Crystal & Symmetry & Case & Method & Result \\
\hline
tantalum molybdenum boride TaMoB$_{2}$ & Amm2, orthorhombic & - & DFT (r2SCAN) & worst-axis ρ$_{0λ}$ 12.2 ×10⁻¹⁶ Ω m² \\
CsPdHCl$_{6}$ & P-1, triclinic & - & r2SCAN+rVV10 shifted to the HSE06 gap & refractive index at 589 nm in a direction 7° from the b axis 2.29; 589 nm index of refraction with vibration direction nearly normal to (001) 2.42; real part of the refractive index at 589 nm with the electric field 4° off the a axis 2.70 \\
Fe-Pt-Ag compound Fe$_{3}$Pt$_{4}$Ag & P4/mmm, tetragonal & - & DFT (r2SCAN) & slope of ln(magnetic moment) vs. ln(volume) 0.44; bulk modulus (K) 198 GPa \\
BaPd$_{2}$GeSb & P4/nmm, tetragonal & - & DFT (r2SCAN) & ε$_{2}$^inter(3 eV) 5.0; ε$_{2}$^inter(5 eV) 6.5 \\
BaGaSi & P63/mmc & - & DFT (r2SCAN) & atomic volume 26.7 Å3/atom \\
Na-Ir-Ga compound NaIr$_{2}$Ga$_{2}$ & P4/mbm, tetragonal & 193Ir Mössbauer parameters & DFT (r2SCAN) & Ir isomer shift relative to Ir metal -0.31 mm/s \\
chromium rhodium germanide Cr$_{2}$Rh$_{5}$Ge & Pbam, orthorhombic & - & DFT (r2SCAN) & saturation magnetic polarisation J$_{s}$ 0.46 T; spin polarisation at the Fermi level 51 % \\
FeMoCl6 & P-31c & - & r2SCAN+U+rVV10 shifted to the HSE06 gap & real part of the refractive index at 589 nm with the electric field perpendicular to c 2.11; refractive index n in the crystallographic c direction at λ = 589 nm 1.90 \\
CaCo3Rh3As4 & P-6m2 & - & DFT (r2SCAN) & atomic volume 14.6 Å3/atom \\
Ba-Zn-Sn compound BaZnSn & P6$_{3}$/mmc, hexagonal & 119Sn Mössbauer parameters & DFT (r2SCAN) & δ(Sn) relative to CaSnO$_{3}$ or SnO$_{2}$ 1.83 mm/s; Sn Mössbauer ΔE$_{Q}$ 0.50 mm/s; electric field gradient V$_{zz}$ at Sn -6.04 ×10²¹ V/m²; electric field gradient asymmetry η at the tin nucleus 0.00 \\
thallium silver manganese oxide Tl$_{2}$Ag$_{2}$MnO$_{6}$ & C2/m, monoclinic & - & hybrid DFT (HSE06) & computed minimum direct energy gap 1.31 eV; computed band gap in the presence of spin-orbit coupling 1.21 eV \\
zirconium palladium antimonide ZrPd$_{4}$Sb & Cmmm, orthorhombic & - & DFT (r2SCAN) & R at λ = 450 nm 50 %; R at λ = 550 nm 49 %; R at λ = 633 nm 51 %; R at λ = 650 nm 51 % \\
lanthanum cobalt nickel arsenide La$_{2}$CoNi$_{3}$As$_{4}$ & P-4m2, tetragonal & - & DFT (r2SCAN) & N(E$_{F}$) 0.26 per eV per atom \\
Co(N$_{2}$H$_{5}$)$_{2}$(SO$_{4}$)$_{2}$ & P-1, triclinic & - & r2SCAN+U+rVV10 & elastic modulus c$_{11}$ 114 GPa; elastic modulus c$_{12}$ 42.4 GPa; elastic modulus c$_{13}$ 27.8 GPa; elastic modulus c$_{22}$ 68.3 GPa; elastic modulus c$_{23}$ 23.5 GPa; elastic modulus c$_{33}$ 90.0 GPa \\
Cu$_{3}$O$_{2}$(SO$_{4}$) & P2$_{1}$, monoclinic & - & DFT (r2SCAN) & hole effective mass along [010] 10 m_0 \\
YBiO4 & I41/a & - & GW (G0W0@r2SCAN) & computed minimum direct energy gap 2.66 eV; quasiparticle renormalization factor Z at the VBM 0.71; quasi-particle pole strength at the conduction band bottom 0.77; computed band gap in the presence of spin-orbit coupling 2.62 eV; computed smallest same-k valence-to-conduction gap with SOC 2.69 eV \\